Computed values

Task: estimate the r2SCAN+rVV10 result for monolayer NbOCl2 in the NbOI2 structure (at +2% strain along the halogen-bridged axis with the other axis held, relaxed from a polar start) (remark: this method missed its lab check).
Answer: polar displacement of the metals along the metal-oxygen chain axis 0.116 Å